At the DFT-HSE06 level, Ti3ScS6 in P-1, No. 2 shows a calculated min. direct gap of 1.15 eV.